{"compound": "tetragonal TaNi6Cd", "space_group": "P4/mmm, tetragonal", "system": "ε_biax = -3% in the (001) plane, all other strains zero", "method": "LAK", "density of states within about 0.2 eV of the Fermi level [states/eV per atom]": 0.819, "energy relative to the unstrained cell [meV/atom]": 26.48, "mean in-plane stress, positive in tension [GPa]": -12.54}
{"compound": "tetragonal Ti3Co5", "space_group": "P4/mmm, tetragonal", "method": "EAM (force field)", "elastic constant C44 [GPa]": 93.86, "Poisson's ratio (Hill average)": 0.383, "longitudinal speed of sound in a polycrystal [km/s]": 5.294, "transverse speed of sound in a polycrystal [km/s]": 2.309, "elastic Debye temperature [K]": 327.6}
{"compound": "orthorhombic tin(II) oxide", "space_group": "Pmn2_1, orthorhombic", "system": "applied [100]–[001] shear of +6.75%", "method": "mTASK", "mean electron mass [electron masses]": 0.37}
{"compound": "cubic MoCr4Mg", "space_group": "F-43m, cubic", "method": "PBEsol", "Poisson's ratio (Hill average)": 0.304, "longitudinal speed of sound in a polycrystal [km/s]": 7.001, "transverse speed of sound in a polycrystal [km/s]": 3.718, "elastic Debye temperature [K]": 527.6}
{"compound": "Rb2K2AuBr2Cl", "space_group": "P2/m", "system": "+3.6% biaxial strain in the (001) plane", "method": "HSE06", "volume [Å³ per atom]": 40.5}
{"compound": "tetragonal Ga5N4P", "space_group": "I-4m2, tetragonal", "system": "+1% biaxial strain parallel to (001)", "method": "SevenNet-0 (machine-learned potential)", "energy relative to the unstrained cell [meV/atom]": 1.283, "mean in-plane stress, positive in tension [GPa]": 1.519}
{"compound": "rhombohedral Tl4SnSe8", "space_group": "R3m, rhombohedral", "system": "under uniaxial strain of -0.75% in the [0001] direction", "method": "PBEsol", "volume [Å³ per atom]": 28.6}
{"compound": "rhombohedral Bi6O8Se", "space_group": "R-3, rhombohedral", "method": "MACE-MPA-0 (machine-learned potential)", "lowest optical phonon at the zone centre (negative if imaginary) [cm⁻¹]": 13.72}
{"compound": "cubic TiCu2Ga", "space_group": "Fm-3m, cubic", "method": "r2SCAN", "bulk modulus [GPa]": 150}
{"compound": "tetragonal CoPt6Ni", "space_group": "P4/mmm, tetragonal", "method": "PET-OMat-S (machine-learned potential)", "remark": "without LO-TO splitting", "top optical phonon [cm⁻¹]": 194}
{"compound": "ScTiMn4", "space_group": "P4/mmm", "method": "RPA@PBEsol", "remark": "doubtful: it includes the strain energy of another functional's geometry", "energy of formation [eV per atom]": -0.04}
{"compound": "Hf9Cd3CN2", "space_group": "P-3m1", "method": "PBEsol", "energy of formation [eV per atom]": -0.69}
{"compound": "MgCo2", "space_group": "Fd-3m", "system": "spins parallel", "method": "LDA", "computed band gap [eV]": 0.00}
{"compound": "orthorhombic Pt3MoSe6Te2", "space_group": "Pmm2, orthorhombic", "method": "LDA", "remark": "doubtful: it includes the strain energy of another functional's geometry", "energy of formation [eV per atom]": -0.13}
{"compound": "triclinic C6F8O4", "space_group": "P-1, triclinic", "method": "HSE06+D3(BJ)", "computed band gap [eV]": 4.42}
{"compound": "MgHgSe2", "space_group": "I-42d", "method": "PET-OMAD-S (machine-learned potential)", "energy of formation [eV per atom]": -0.70}
{"compound": "monoclinic Al2Ti2O7", "space_group": "C2/m, monoclinic", "method": "r2SCAN", "volume [Å³ per atom]": 11.4}
{"compound": "orthorhombic C6H6N2O2", "space_group": "Pna2_1, orthorhombic", "system": "pressurized to 4 GPa", "method": "DSH", "computed band gap [eV]": 5.20}
{"compound": "orthorhombic Na3NbSe2Te2", "space_group": "Fmm2, orthorhombic", "method": "PBEsol", "volume [Å³ per atom]": 28.0}
{"compound": "rhombohedral MnCo4Te6", "space_group": "R-3, rhombohedral", "system": "-2% biaxial strain parallel to (0001)", "method": "HSE06", "remark": "not the ground state", "net moment [μB per atom]": 0.68}
{"compound": "Lu4FeZn3", "space_group": "P4/mmm", "method": "r2SCAN", "energy of formation [eV per atom]": -0.22}
{"compound": "higher manganese silicide Mn4Si7", "system": "+1.6% [001] uniaxial strain, lateral dimensions fixed", "method": "HSE06", "mean electron mass [electron masses]": 1.37}
{"compound": "TaTiAlMo5", "space_group": "I4mm", "method": "r2SCAN+SOC", "volume [Å³ per atom]": 15.8}
{"compound": "orthorhombic Mn3NiAl4", "space_group": "Pmmm, orthorhombic", "method": "PBEsol", "density of states within about 0.2 eV of the Fermi level [states/eV per atom]": 0.795, "spin polarisation near the Fermi level [%]": -66.98, "largest spin moment on one atom [μB]": 1.964}